Calculated properties

compound; symmetry; method; volume per atom [Å^3/atom]
orthorhombic RuPd2Ni3Si3; Amm2, No. 38; DFT (r2SCAN); 12.3